Simulation summary

crystal  system  functional  remark  result
low-density amorphous structure of InGaZnO$_{4}$ at 4.75 grams per cubic centimetre  Ga atom (bonded to 4 O at 1.81 to 1.92 Å), defect-free, quenched sample 8  HSE06 on r²SCAN geometries  such values missed their lab check; a learned potential made the glass  ⁷¹Ga NMR quadrupolar coupling parameter C_Q -17.5 MHz
gallium zinc oxide (amorphous, 1 Ga per 1 Zn)  Ga atom (bonded to 4 O; 3.22 Å from the defect) at interstitial H (charge -1; as a hydroxyl; nearest metals Zn at 2.3 Å, Ga at 2.3 Å, Ga at 2.5 Å, Ga at 3.2 Å and Zn at 3.3 Å)  HSE06 on r²SCAN geometries  such values missed their lab check; a learned potential made the glass; it may ionize in a larger cell; metals trap two of the electrons, and in HSE06 such forms are almost never as stable as charge +1; includes a lasting rearrangement of the glass  ⁷¹Ga NMR quadrupolar coupling parameter C_Q 10.1 MHz
indium gallium oxide (amorphous, 1 In per 2 Ga)  Ga atom (bonded to 4 O; 3.59 Å from the defect) at an O vacancy holding two H (charge +2; as one H on metal and a hydroxyl; the missing O was bonded to 4 Ga; nearest metals Ga at 1.8 Å, Ga at 2.0 Å, Ga at 2.2 Å, Ga at 2.2 Å and Ga at 3.3 Å)  LAK on r²SCAN geometries  such values missed their lab check; a learned potential made the glass  ⁷¹Ga NMR quadrupolar coupling parameter C_Q -14.4 MHz
indium gallium oxide (amorphous, 1 In per 5 Ga)  Ga atom (bonded to 4 O; 3.83 Å from the defect) at an O vacancy (charge +2; the missing O was bonded to 3 Ga; nearest metals Ga at 2.0 Å, Ga at 2.1 Å, Ga at 2.5 Å, In at 3.0 Å and Ga at 3.3 Å)  DFT (r2SCAN)  such values missed their lab check; a learned potential made the glass  ⁷¹Ga NMR quadrupolar coupling parameter C_Q 17.7 MHz; asymmetry parameter η of the electric field gradient tensor 0.09
gallium zinc oxide (amorphous, 2 Ga per 1 Zn)  Ga atom (bonded to 4 O at 1.80 to 1.88 Å), defect-free, quenched sample 1  HSE06 on r²SCAN geometries  such values missed their lab check; a learned potential made the glass  ⁷¹Ga NMR quadrupolar coupling parameter C_Q 15.6 MHz
amorphous In-Ga-Zn oxide (In:Ga:Zn = 4:2:3)  Ga atom (bonded to 4 O; 3.71 Å from the defect) at an O vacancy (charge 0; the missing O was bonded to 1 In, 1 Ga and 2 Zn; nearest metals Ga at 1.7 Å, Zn at 1.9 Å, Zn at 2.0 Å, In at 2.9 Å and Ga at 3.2 Å)  DFT (r2SCAN)  such values missed their lab check; a learned potential made the glass  ⁷¹Ga NMR quadrupolar coupling parameter C_Q -8.2 MHz; asymmetry parameter η of the electric field gradient tensor 0.17
a-InGaZnO (In:Ga:Zn = 1:3:2)  Ga atom (bonded to 4 O at 1.80 to 2.01 Å), defect-free, quenched sample 4  DFT (r2SCAN)  such values missed their lab check; a learned potential made the glass  ⁷¹Ga NMR quadrupolar coupling parameter C_Q 29.3 MHz; asymmetry parameter η of the electric field gradient tensor 0.78
indium gallium oxide (amorphous, 2 In per 1 Ga)  Ga atom (bonded to 5 O at 1.93 to 2.00 Å), defect-free, quenched sample 2  DFT (r2SCAN)  such values missed their lab check; a learned potential made the glass  ⁷¹Ga NMR quadrupolar coupling parameter C_Q 15.2 MHz; asymmetry parameter η of the electric field gradient tensor 0.87
amorphous In-Ga-Zn oxide (In:Ga:Zn = 3:1:2)  Ga atom (bonded to 4 O at 1.82 to 1.88 Å) (the higher in coupling of 2 such), defect-free, quenched sample 2  r²SCAN with semicore states  such values missed their lab check; a learned potential made the glass  ⁷¹Ga NMR quadrupolar coupling parameter C_Q 13.9 MHz
a-InGaZnO (In:Ga:Zn = 2:1:1)  Ga atom (bonded to 5 O; to 4 O without the defect; 2.57 Å from the defect) at interstitial H (charge -1; as a hydroxyl; nearest metals In at 2.5 Å, Zn at 2.6 Å, Ga at 2.6 Å, In at 2.6 Å and In at 3.0 Å)  HSE06 on r²SCAN geometries  such values missed their lab check; a learned potential made the glass; it may ionize in a larger cell; metals trap two of the electrons, and in HSE06 such forms are almost never as stable as charge +1; includes a lasting rearrangement of the glass  ⁷¹Ga NMR quadrupolar coupling parameter C_Q 16.7 MHz
gallium zinc oxide (amorphous, 1 Ga per 2 Zn)  Ga atom (bonded to 4 O; 3.25 Å from the defect) at an O vacancy (charge 0; the missing O was bonded to 1 Ga and 2 Zn; nearest metals Zn at 1.4 Å, Ga at 1.5 Å, Zn at 2.2 Å, Ga at 3.2 Å and Ga at 3.5 Å)  HSE06 on r²SCAN geometries  such values missed their lab check; a learned potential made the glass  ⁷¹Ga NMR quadrupolar coupling parameter C_Q 23.9 MHz
gallium zinc oxide (amorphous, 5 Ga per 1 Zn)  Ga atom (bonded to 5 O; 3.12 Å from the defect) at an O vacancy holding one H (charge +1; as H on metal; the missing O was bonded to 3 Ga; nearest metals Ga at 1.8 Å, Ga at 2.0 Å, Ga at 2.0 Å, Zn at 3.2 Å and Ga at 3.4 Å)  DFT (r2SCAN)  such values missed their lab check; a learned potential made the glass; includes a lasting rearrangement of the glass  ⁷¹Ga NMR quadrupolar coupling parameter C_Q 7.5 MHz; asymmetry parameter η of the electric field gradient tensor 0.36
indium gallium oxide (amorphous, 1 In per 1 Ga)  Ga atom (bonded to 4 O at 1.82 to 1.90 Å) (the higher in coupling of 2 such), defect-free, quenched sample 4  LAK on r²SCAN geometries  such values missed their lab check; a learned potential made the glass  ⁷¹Ga NMR quadrupolar coupling parameter C_Q 24.5 MHz
a-InGaZnO (In:Ga:Zn = 1:2:1)  Ga atom (bonded to 4 O; 2.65 Å from the defect) at interstitial H (charge -1; as H on metal; nearest metals Ga at 1.5 Å, Ga at 2.7 Å, In at 2.8 Å, Ga at 3.0 Å and Ga at 3.0 Å)  HSE06 on r²SCAN geometries  such values missed their lab check; a learned potential made the glass; usually not the lowest form at this charge; includes a lasting rearrangement of the glass; the sign means little, as η is near 1  ⁷¹Ga NMR quadrupolar coupling parameter C_Q -14.9 MHz
a-InGaZnO (In:Ga:Zn = 1:1:4)  Ga atom (neighbours O at 1.83, 1.83 and 1.85 Å; H at 1.69 Å; nearest metal Zn at 2.91 Å; 1.69 Å from the defect) at an O vacancy holding two H (charge +2; as one H on metal and a hydroxyl; the missing O was bonded to 1 Ga and 2 Zn; nearest metals Ga at 1.8 Å, Zn at 1.9 Å, Zn at 2.9 Å, Ga at 3.3 Å and Zn at 3.4 Å)  DFT (r2SCAN)  such values missed their lab check; a learned potential made the glass  ⁷¹Ga NMR quadrupolar coupling parameter C_Q 11.9 MHz; asymmetry parameter η of the electric field gradient tensor 0.41
a-InGaZnO (In:Ga:Zn = 5:1:6)  Ga atom (bonded to 5 O; 3.78 Å from the defect) at an O vacancy (charge 0; the missing O was bonded to 3 In and 1 Zn; nearest metals In at 1.5 Å, Zn at 1.8 Å, In at 2.3 Å, In at 2.9 Å and Zn at 3.3 Å)  HSE06 on r²SCAN geometries  such values missed their lab check; a learned potential made the glass  ⁷¹Ga NMR quadrupolar coupling parameter C_Q -5.3 MHz